Calculated properties

formula & case & theory & remark & initial-state O 1s core-level binding energy shift relative to the O average in the defect-free film [eV] & initial-state O 1s core-level shift (CLS) from the same atom's binding energy in the pristine structure [eV] \\
\hline
amorphous InGaZnO4 & O atom (bonded to 1 In, 1 Ga and 2 Zn; 3.37 Å from the defect) at an O vacancy (charge +2; the missing O was bonded to 1 In, 1 Ga and 1 Zn; nearest metals In at 2.1 Å, Zn at 2.2 Å, Ga at 2.4 Å, Zn at 2.9 Å and Zn at 3.0 Å) & r²SCAN & not checked against measurements; a learned potential made the glass; without the cell's charged background, about 0.2 eV higher per unit of positive charge; with the core hole its sign may differ & 0.55 & -0.02 \\